Calculated properties

WTiSi2 (space group Imm2); DFT (PBE) (remark: doubtful: it includes the strain energy of another functional's geometry); E_f: -0.29 eV atom⁻¹
HfWN2 (space group P-6m2), N-site Cl, 1 in 18; DFT (PBEsol); electronic DOS in a window of about ±0.4 eV centered on the Fermi energy: 0.404 states/eV per atom
zinc-blende CdSe (space group F-43m), (110) surface, 6.5 Å film; r2SCAN meta-GGA; calculated minimum direct band gap: 1.867 eV [experimental value: bulk CdSe (sphalerite, F-43m): band gap = 1.7 eV (300 K, direct)]
Cu2InGaO4 (space group P-3m1), (11-20) surface, 8.0 Å film; DFT (PBE); ⟨dNN⟩: 1.908 Å; distance between the top and bottom atomic planes of the slab: 6.737 Å; shortest interatomic distance: 1.840 Å
bismuth orthoniobate (space group P2/c), Nb-site Zr, 1 in 4; DFT (PBE); lattice parameter a: 5.264 Å; b-axis lattice constant: 5.872 Å; lattice parameter c: 5.421 Å; ⟨dNN⟩ (dopant site, 6-fold coordination): 2.123 Å; volume change per atom: 2.426 %
SrCaTi2O6 (space group I-42m); PBE+U; calculated largest eigenvalue gap in the neighborhood of the Fermi level: 2.563 eV; calculated HOMO-LUMO energy gap ΔEHL: 2.563 eV
MgCdZn2O4 (space group Pm); SevenNet-l3i5 (machine-learned potential); Hill-averaged shear modulus GH: 33.93 GPa; polycrystalline Young's modulus (Hill): 92.60 GPa; highest Γ-point phonon frequency of the simulation cell: 530.4 cm^-1; excess enthalpy over a mechanical mixture of Pmc21 CdZnO2 and Pmc21 MgZnO2: 18.29 meV per atom
rutile tungsten(IV) oxide, (001) surface, 6.7 Å film; DFT-LDA; workfunction: 4.46 eV [experimental value: WO2 (P21/c): work function = 4.95 eV]
Ca12N4As3P (space group Pm); rev-vdW-DF2 (remark: doubtful: it includes the strain energy of another functional's geometry); E_f: -1.22 eV atom⁻¹
MgHgSeTe (space group P3m1), (11-20) surface, 8.9 Å film; revTPSS; ionisation energy: 5.75 eV
AlGaPSb (space group Pm); DFT (PBE); mean atomic volume: 25.3 Å³/atom
WMoS2Te2 (space group P3m1), W-site vanadium, 1 in 4; rev-vdW-DF2; lattice parameter a: 3.359 Å; lattice parameter c: 13.14 Å; ⟨dNN⟩ (dopant site, 6-fold coordination): 2.533 Å; volume change per atom: -0.446 %